Computed values

At the r²SCAN level, orthorhombic N$_4$Y$_3$Zr (Cmmm, no. 65) shows a 300 K resistivity of 8-nm-wide square nanowires from r2SCAN, corrected for spin-orbit interaction where applicable of 34.1 μΩ cm, a Drude momentum relaxation time of electrons at room temperature in r2SCAN, with any spin-orbit coupling correction included of 12.9 fs, a phonon contribution to the resistivity at 77 K from Ziman's formula with the r2SCAN functional and any spin-orbit coupling (SOC) correction of 0.97 μΩ cm, a Drude plasma energy at the r2SCAN level, with any correction for the spin-orbit interaction of 4.80 eV, a d ln ρ$_e$-ph/dT at room temperature (r2SCAN, SOC-corrected where applicable) of 0.468 % per K and a maximum-to-minimum directional resistivity ratio of 1.03. At the r²SCAN level, orthorhombic BaMg$_5$Pd$_2$ (Immm, no. 71) shows a 300 K resistivity of 8-nm-wide square nanowires from r2SCAN, corrected for spin-orbit interaction where applicable of 23.6 μΩ cm, a Drude momentum relaxation time of electrons at room temperature in r2SCAN, with any spin-orbit coupling correction included of 13.2 fs, a phonon contribution to the electrical resistivity at 77 K (Ziman formula) of 2.74 μΩ cm, a Drude plasma energy at the r2SCAN level, with any correction for the spin-orbit interaction of 4.87 eV, a d ln ρ$_e$-ph/dT at room temperature (r2SCAN, SOC-corrected where applicable) of 0.357 % per K and a r2SCAN electrical resistivity anisotropy ratio (max/min, including any SOC correction) of 1.50. At the r²SCAN level, rhombohedral In$_3$Se$_4$ (R-3m, no. 166) shows a 300 K resistivity of 8-nm-wide square nanowires from r2SCAN, corrected for spin-orbit interaction where applicable of 93.9 μΩ cm, a Drude momentum relaxation time of electrons at room temperature in r2SCAN, with any spin-orbit coupling correction included of 4.5 fs, a phonon contribution to the resistivity at 77 K from Ziman's formula with the r2SCAN functional and any spin-orbit coupling (SOC) correction of 22.60 μΩ cm, a Drude plasma energy at the r2SCAN level, with any correction for the spin-orbit interaction of 3.31 eV, a d ln ρ$_e$-ph/dT at room temperature (r2SCAN, SOC-corrected where applicable) of 0.340 % per K and a r2SCAN electrical resistivity anisotropy ratio (max/min, including any SOC correction) of 7.47. According to r²SCAN, cubic Al$_2$CV$_3$ (P4$_1$32, no. 213) has a 300 K resistivity of 8-nm-wide square nanowires from r2SCAN, corrected for spin-orbit interaction where applicable of 127.9 μΩ cm, a τ$_{Drude}$(300 K) of 12.4 fs, a phonon contribution to the resistivity at 77 K from Ziman's formula with the r2SCAN functional and any spin-orbit coupling (SOC) correction of 7.32 μΩ cm, a ħω_p (r²SCAN) of 2.02 eV, a d ln ρ$_e$-ph/dT at room temperature (r2SCAN, SOC-corrected where applicable) of 0.419 % per K and a r2SCAN electrical resistivity anisotropy ratio (max/min, including any SOC correction) of 1.00. At the r²SCAN level, monoclinic N$_4$Y$_3$Zr$_2$ (C2/m, no. 12) shows a 300 K resistivity of 8-nm-wide square nanowires from r2SCAN, corrected for spin-orbit interaction where applicable of 68.1 μΩ cm, a Drude momentum relaxation time of electrons at room temperature in r2SCAN, with any spin-orbit coupling correction included of 11.3 fs, a phonon contribution to the resistivity at 77 K from Ziman's formula with the r2SCAN functional and any spin-orbit coupling (SOC) correction of 4.80 μΩ cm, a Drude plasma energy at the r2SCAN level, with any correction for the spin-orbit interaction of 2.74 eV, a d ln ρ$_e$-ph/dT at room temperature (r2SCAN, SOC-corrected where applicable) of 0.428 % per K and a r2SCAN electrical resistivity anisotropy ratio (max/min, including any SOC correction) of 1.77. At the r²SCAN level, tetragonal N$_2$ScTi (P4/mmm, no. 123) shows a 300 K resistivity of 8-nm-wide square nanowires from r2SCAN, corrected for spin-orbit interaction where applicable of 21.5 μΩ cm, a Drude momentum relaxation time of electrons at room temperature in r2SCAN, with any spin-orbit coupling correction included of 7.6 fs, a phonon contribution to the resistivity at 77 K from Ziman's formula with the r2SCAN functional and any spin-orbit coupling (SOC) correction of 1.48 μΩ cm, a Drude plasma energy at the r2SCAN level, with any correction for the spin-orbit interaction of 5.90 eV, a phonon-limited temperature coefficient of resistivity α (300 K) of 0.438 % per K and a r2SCAN electrical resistivity anisotropy ratio (max/min, including any SOC correction) of 1.52. According to r²SCAN, monoclinic Pr$_2$C$_2$H (C2/c, no. 15) has a 300 K resistivity of 8-nm-wide square nanowires from r2SCAN, corrected for spin-orbit interaction where applicable of 113.2 μΩ cm, a Drude momentum relaxation time of electrons at room temperature in r2SCAN, with any spin-orbit coupling correction included of 12.5 fs, a phonon contribution to the electrical resistivity at 77 K (Ziman formula) of 10.73 μΩ cm, a Drude plasma energy at the r2SCAN level, with any correction for the spin-orbit interaction of 2.33 eV, a d ln ρ$_e$-ph/dT at room temperature (r2SCAN, SOC-corrected where applicable) of 0.409 % per K and a r2SCAN electrical resistivity anisotropy ratio (max/min, including any SOC correction) of 2.41.